{"compound": "Ni3Si", "space_group": "Pm-3m", "system": "La on Si's site", "method": "PBEsol on r2SCAN geometries", "remark": "not checked against measurements", "dissolution energy of La with elemental bulk La and Si as reference states [eV]": 3.41}
{"compound": "WN", "space_group": "Pm-3m", "system": "Rh on N's site, rich limits set by the pure elements or spontaneous vacancies, ignoring other compounds", "method": "optB86b-vdW on r2SCAN geometries", "remark": "not checked against measurements", "solution energy of Rh under W-rich conditions, relative to bulk Rh [eV]": 2.72, "solution energy of Rh under N-rich conditions, relative to bulk Rh [eV]": 3.80}